Within HSE06-D3(BJ)//r2SCAN+rVV10, the reaction Y* + NH3(g) → Y(NH3)* at a top Y atom (originally bonded to 8 F) on YF3(010) facet (1.66 nm^2 surface supercell) (remark: not checked against measurements) is found to have a reaction energy of the ligand's uptake of -1.10 eV.

Within transition-state theory on HSE06-D3(BJ)//r2SCAN+rVV10, MoO2Cl2 adsorbed on a full inhibitor layer of methanesulfonic acid (bound by MeSO3H + NH2* → CH3SO3* + NH3; 3.4 per nm²) on amorphous Si3N4 surface with 4.3 NH2 nm⁻² and 4.3 NH nm⁻² (simulation cell cross-section 1.16 nm²) (remark: not checked against measurements; one patch of a glass that a learned potential made; the slab has a lower form; with estimated vibrations) is found to have an activation energy for molecular desorption from the Arrhenius equation at 400 °C of 0.89 eV, a common logarithm of k_des in s⁻¹ for the molecularly adsorbed species leaving intact at 250 °C of 9.2, a common logarithm of k_des in s⁻¹ for the molecularly adsorbed species leaving intact at 400 °C of 11.1 and a common logarithm of k_des in s⁻¹ for the molecularly adsorbed species leaving intact at 550 °C of 12.3.

Within PBE0-D3(BJ)//ωB97X-D3(BJ), the electron-induced loss of a singly charged fluorine cation from gas-phase RuF2(NH2) leaving neutral RuF(NH2) and 2 free electrons (remark: not checked against measurements; a ground state's spin is unsure) is found to have an E_th (thermochemical, 0 K) of 21.28 eV.

gaseous MoOI2⁺ (doublet, cation of: diiodooxomolybdenum) was studied in ωB97X-D3(BJ), where its vibrational zero-point energy equals 0.134 eV.

the reaction NiCp(NO)* + H* → Ni(NO)* + CpH* on Al/Ni-terminated NiAl(110) was studied in harmonic transition-state theory on optB88-vdW//rev-vdW-DF2 (remark: the same calculation in rev-vdW-DF2 missed its lab check on barriers; the saddle is only one stage's, and another may be higher; DFT didn't follow the whole path), where its log10 of the forward rate coefficient in s⁻¹ per surface site at 200 °C, for unit coverages of the reactants equals -6.5, its log10 of the forward rate coefficient in s⁻¹ per surface site at 300 °C, for unit coverages of the reactants equals -2.9, its log10 of the forward rate coefficient in s⁻¹ per surface site at 400 °C, for unit coverages of the reactants equals -0.3 and its log10 of the reverse rate coefficient in s⁻¹ per surface site at 300 °C, for unit coverages of the reacting species equals 10.8.

Within scalar-relativistic r2SCAN, a single gas-phase pair of neutral K and Cd atoms (lowest-energy state found, ratio of the interatomic potential to the unscreened nuclear repulsion) (remark: not checked against measurements) is found to have a screening function φ(0.6 Å) of 0.0436, a screening function φ(0.7 Å) of 0.0298, a screening function φ(0.8 Å) of 0.0204, a screening function φ(0.9 Å) of 0.0144, a screening function φ(1 Å) of 0.0105 and a screening function φ(1.1 Å) of 0.00775.

Within ωB97M-V/SMD//B3LYP-D4 with no outer waters, Ru(N2H4)(H2O)5³⁺ (aq) (octahedral, doublet, ligand bound by 1 amine N; ligand, in any protonation state: hydrazine) is found to have a Ru–N(amino) WBI of 0.49, a lowest Ru–OH2 Wiberg bond index of 0.28 and a greatest Ru–O_w Wiberg index among the water ligands of 0.43.

Intact adsorbed SiMe3(OEt) on α-cristobalite SiO2(101) with 4.9 single silanols per nm² (coverage 0.61 per nm²) was studied in r2SCAN on r2SCAN+rVV10 geometries, where its vacuum-level shift upon adsorption (vs. the adsorbate-free surface) equals -0.41 eV.

Within r2SCAN+rVV10, EtCOOH adsorbed on bare Cu(111) (molecularly adsorbed at 1.14 per nm²) is found to have a net QTAIM charge of the adsorbate of -0.03 e and an adsorption-induced work function change of -1.10 eV.

A free-standing 0.18 nm thick (010) film of orthorhombic TiSi (titanium monosilicide) [Pnma] (conduction along [100] at 300 K, thickness of 1 atomic plane) was studied in r²SCAN (remark: not checked against measurements; partly reconstructed from the ideal cut; magnetic here, unlike the bulk, perhaps spuriously; functionals differ widely on its moments; gapped, so only thermal carriers conduct and the value is very unsure), where its width-normalized ballistic conductance equals 0.0618 G₀/nm, its Sharvin conductance per unit area equals 0.0264 ×10¹⁵ S/m², its ballistic conductance per area normalized to the bulk value equals 0.110 and its conductivity relative to bulk at the same constant relaxation time equals 0.0474.

Within r2SCAN+rVV10, the etch step (*Ge)(*GeH)GeF2 + HCl(g) → (*Ge)GeClF2 + *GeH2 (HCl breaking the Ge-Ge chain bond; once the site has reacted with 1 HF) on Ge(110), with one H on each top Ge atom (1.36 nm² cell) (remark: its k-points omit Γ, so the gap may be too wide) is found to have a highest occupied level of the slab relative to the vacuum level before reaction of -5.24 eV and a vacuum-aligned LUMO level of the starting slab of -3.19 eV.

Within LC-ωPBE-D3(BJ)/SMD//B3LYP-D4, the Si–H bond-breaking reaction of Si(OSiH3)3–H, a cluster model for native SiO_x on Si, with H2F3⁻(aq) (3 additional explicit water molecules, 1 M etchant, associative pathway, not the lowest path found) (remark: this method missed its lab check) is found to have a free energy of activation ΔG_act (25 °C, max. rise from reactants or any prior minimum) of 85.8 kJ mol⁻¹.

Within rev-vdW-DF2, Ru(EtCp)2 adsorbed on bare Ta(110) (molecularly adsorbed at 0.81 per nm²) (remark: partly dissociated, with a bond stretched by over 18%; at best metastable, as a reacted form is lower in r2SCAN+rVV10) is found to have a shortest bond length between an Ru atom of the adsorbate and an Ta atom of the surface of 2.86 Å.

A free-standing 2.99 nm thick (111) film of cubic Al (aluminum) [Fm-3m] (13 monolayers) was studied in PBEsol on rescaled r2SCAN geometries (remark: not checked against measurements), where its E − E_bulk per atom at 0 K equals 0.064 eV per atom and its excess energy per unit nominal surface area at 0 K equals 0.96 J m-2.

Within LAK with a full core hole on r2SCAN geometries, an O atom (neighbours Ga at 1.86 Å (which has 5 O), Zn at 1.96 Å (4 O), In at 2.08 Å (6 O); 2.16 Å from the defect) at an O vacancy (charge +2; the missing O was bonded to 2 In and 1 Ga; nearest metals In at 2.2 Å, In at 2.5 Å, Ga at 3.0 Å, Ga at 3.1 Å and In at 3.3 Å) in amorphous mixed oxide of indium, gallium and zinc in the atomic proportions 3:1:2 (remark: such values missed their lab check; a learned potential made the glass; includes a lasting rearrangement of the glass) is found to have a defect-induced shift of the same atom's O K-edge onset of -0.56 eV and an O K-edge XANES centroid shift (same atom, with defect minus without) of 0.12 eV.

The reaction [C4H9O3P]H* + Ru(EtCp)2 → [C4H9O3P]Ru(EtCp)* + EtCpH (Ru(EtCp)2 = bis(ethylcyclopentadienyl)ruthenium) at a full inhibitor layer of butylphosphonic acid (bound by BuPO3H2 + OH* → PC4H10O3* + H2O; 5.4 per nm²) on amorphous Al2O3 with 7.2 OH per nm² (1.11 nm² cell) was studied in rev-vdW-DF2//r2SCAN+rVV10 (remark: not checked against measurements; an unconfirmed saddle; one patch of a glass that a learned potential made; the reference layer relaxed to a lower form; the slab has a lower form), where its ΔE‡ relative to the separated reactants equals 2.86 eV and its activation energy E_a referenced to the adsorbed state equals 3.53 eV.

Within r2SCAN on r2SCAN+rVV10 geometries, the reaction Si-O + H2O → Si-OH + H-O of one molecule with one Si-O bond in amorphous Si30B8O72 (borosilicate glass, 4 B : 15 Si) (average of 3 typical bonds) (remark: barely checked against measurements; the glass is a bond-switching model; probably about 0.2 eV too low, to judge by coupled cluster on molecules; at some sites a higher saddle may lie on the way) is found to have a relative TS energy ΔE_TS (w.r.t. the gas-phase reactant and guest-free glass) of 1.44 eV and an activation energy E_a from the lowest-energy pre-reaction state at the bond of 1.66 eV.

Within DD-PBE0, interstitial hydrogen in amorphous indium zinc oxide (In:Zn = 5:1) (174-atom model no. 1) (remark: a learned potential made the glass; the activation energy is too high, to judge by measurements) is found to have a long-range migration barrier from the lowest-energy site, charge state +1 of 1.17 eV.

CF2 adsorbed on bare rutile-phase TiO2(110) (molecularly adsorbed at 0.87 per nm²) was studied in RPBE-D3//r2SCAN+rVV10 (remark: not checked against measurements; depends on the slab's thickness), where its adsorption energy (negative if bound) equals -1.09 eV.

Ge-doped tetragonal Hf0.5Zr0.5O2 (P42/nmc) with 6.25% of the cation sites substituted (on a (001) polar-phase template at +2% epitaxial strain, in its own energetically favored orientation, one Hf15Zr15Ge2O64 quasirandom configuration) was studied in HSE06 on r2SCAN+rVV10 geometries (remark: not checked against measurements; the tetragonal cell is distorted, and is tetragonal only on average), where its computed band gap E_g (counting any defect levels) equals 5.84 eV.

Within HSE, a F interstitial defect (F(i)) in monoclinic InGaZnO4 (IGZO) [P2/m] (ordered-cation model, N↑ − N↓ equivalent to 2 μB at q = +1 and 1 μB at q = 0, q = 0 not in its lowest-energy configuration but a metastable one) (remark: the same atoms are lower as another defect) is found to have a configuration-coordinate difference ΔQ between the q = +1 and q = 0 equilibrium geometries of 3.82 amu^½ Å and a largest shift in atomic position between the relaxed +1 and 0 charge states of 0.26 Å.

Within ωB97M-V without VV10//ωB97X-D3(BJ), gaseous SbCl2(SMe) (name: dichloro(methanethiolato)antimony) is found to have a permanent electric dipole moment of 1.29 D.

gaseous PdCp2 was studied in r2SCAN-D4//PBE0-D3(BJ) (remark: a ground state's spin is unsure), where its E(S=0) − E(S=1) equals 8.4 kJ mol⁻¹.

Within r²SCAN, an O atom (bonded to 2 In and 1 Zn at 1.97 to 2.07 Å) in amorphous In-Ga-Zn oxide (In:Ga:Zn = 3:1:1) (defect-free, quenched sample 2) (remark: such values missed their lab check; a learned potential made the glass) is found to have a C_Q (e²qQ/h) of ¹⁷O of 4.29 MHz and a η_Q of 0.47.